Computed values

When gaseous CrOCl4 (name: tetrachlorooxochromium) is calculated with ωB97X-D3(BJ), the widest angle at chromium between Cr–Cl and Cr–O bonds is 108 °.